First-principles data

At the DFT-PBE level, Au3CdPb (P3m1) shows a DOS near EF (about ±0.2 eV) of 0.289 states/eV per atom.
According to DFT-r2SCAN, BaCu3Ga4 (P4/mmm) has a DOS near EF (about ±0.2 eV) of 0.428 states/eV per atom.
According to DFT-PBEsol, Nd2Ti2O5Se (P4/mmm) has a DOS near EF (about ±0.2 eV) of 3.260 states/eV per atom, a spin polarisation in the vicinity of the Fermi level of 92.20 % and a largest on-site spin moment of 3.237 Bohr magnetons.
According to DFT-PBE, Cu6InSn (P4/mmm) (under biaxial strain of -0.5% in the (001) plane) has a DOS near EF (about ±0.2 eV) of 0.302 states/eV per atom and a mean in-plane stress σ∥ (positive = tensile) of -0.757 GPa.